Task: estimate the DSH result for IrGeSe in P-1.
Answer: calculated largest gap near EF 1.325 eV and calculated energy separation between the highest filled and lowest empty states 1.325 eV

Q: What does DFT-LDA give for the (100) surface plane of HgCdS₂ in #33 (7.2 Å film)?
A: The ionization energy is 6.0 eV.

Q: What does AM05 give for the (100) surface plane of Rh₂YAs₂ in #129 (4.2 Å film)?
A: The density of electronic states g(E) within roughly 0.2 eV on either side of the Fermi level is 0.836 states/eV per atom.

Q: What does DFT-LDA give for Au_Co in Al₅CoSc in #123 (1 in 4) (remark: doubtful: it includes the strain energy of another functional's geometry)?
A: The energy of substitution is 0.9 eV.

Task: estimate the GGA-PBEsol result for Mn₃ZrHfGe₄ in #42.
Answer: avg. distance from Zr to its 15 NNs 2.976 Å

Task: estimate the PET-OMAD-S (machine-learned potential) result for Al₂Ga₄As₃P₃ in #5.
Answer: volume per atom 21 Å³/atom

Q: What does SCAN+rVV10 give for Mo₃Ta in #225?
A: The density of electronic states g(E) within roughly 0.2 eV on either side of the Fermi level is 0.487 states/eV per atom and the Fermi-surface average of vF is 7.206 10⁵ m/s.

Task: estimate the HSE06 hybrid DFT result for the (112̄0) surface plane of Cd₂Mg₂S₃Te in #160 (6.3 Å film).
Answer: calculated lowest direct bandgap 2.762 eV

Q: What does GGA-PBEsol give for a neutral O vacancy (next to 1 Al) in Sr4MoAlO8 in Cmmm (28-atom cell) (remark: doubtful: differences from other cells or methods may come from unequal k-meshes, smearings or other settings)?
A: The largest on-site spin moment is 0.957 μ_B.

Task: estimate the r2SCAN-L result for Pd6Ag2Cu3 in R-3m.
Answer: density of electronic states g(E) within roughly 0.4 eV on either side of the Fermi level 0.736 states/eV per atom

Task: estimate the r2SCAN meta-GGA result for the (100) surface of Pb2CdSeTe2 in Imm2 (8.7 Å film).
Answer: calculated band gap 0.7 eV

Q: What does r2SCAN+rVV10 give for the (001) surface of Rb2CdF4 in I4/mmm (13.8 Å film)?
A: The specific surface energy is 0.3 J m⁻².

Q: What does rVV10 give for ZrSn₂F₈ in #12?
A: The volume per atom is 17 Å³/atom.

Q: What does HSE06 hybrid DFT give for the (101̄0) surface plane of Rh₃La₂Ge in #194 (9.7 Å film) (remark: doubtful: it includes the strain energy of another functional's geometry)?
A: The specific surface energy is 1.2 J m⁻².

Q: What does DFT-LDA give for the (100) surface plane of CoTi₄ in #87 (7.0 Å film)?
A: The density of electronic states g(E) within roughly 0.2 eV on either side of the Fermi level is 1.281 states/eV per atom.

Q: What does HSE06 hybrid DFT give for AlSr₂GeAs in #11?
A: The cell length a is 7.680 Å, the unit-cell edge length b is 4.285 Å, the c is 9.469 Å, the density is 3.899 g/cc, the ⟨dNN⟩ is 2.665 Å and the β (conventional cell) is 107.0 degrees.

Q: What does PET-OMat-S+D3(BJ) (machine-learned potential) give for NiBaO₂ in #152?
A: The elastic modulus C44 is 35.79 GPa, the highest phonon frequency at q = 0 for the cell used in the calculation is 609.5 1/cm, the Poisson's ratio (Hill) is 0.402, the longitudinal sound velocity vl (polycrystalline) is 4.387 km s⁻¹, the polycrystalline shear wave velocity is 1.773 km s⁻¹ and the Debye temperature ΘD from the average sound velocity is 232.7 K.

Task: estimate the r2SCAN meta-GGA result for La_Y in In₂ZnY in #123 (1 in 8).
Answer: energy of substitution 0.2 eV

Q: What does PET-OMat-S (machine-learned potential) give for Sn₄AgAuNi₂ in #12?
A: The volume per atom is 20 Å³/atom.

Q: What does r2SCAN meta-GGA give for Vac_I× (site 3 of 3) in LiNa₄I₅ in #71 (50-atom cell)?
A: The calculated largest gap near EF is 3.060 eV and the calculated energy separation between the highest filled and lowest empty states is 0.699 eV.

Q: What does optB88-vdW give for a nanosheet of Ge₂STe in #26 (1 layer) (remark: doubtful)?
A: The electron affinity is 3.5 eV.

Q: What does r2SCAN meta-GGA give for Pt substituting for Cu in Pd5AuCu2 in I4/mmm (1 in 8)?
A: The energy of substitution is 0.1 eV.

Q: What does r2SCAN meta-GGA give for O_N (next to 3 Hf and 3 Mo) in MoZrHfN₃ in #186 (1 in 24)?
A: The energy of substitution is -1.4 eV.

Q: What does r2SCAN meta-GGA give for SrBaB₂F₁₀ in #44?
A: The formation energy per atom is -3.6 eV/atom.